- CO adsorbed on Co/Si-terminated CoSi2(110): r2SCAN+rVV10//rev-vdW-DF2 (remark: the same calculation in rev-vdW-DF2 missed its lab check) adsorption energy ΔE_ads (exothermic negative) -1.85 eV, E_form (ref. CH4(g), H2O(g), H2(g)) 1.22 eV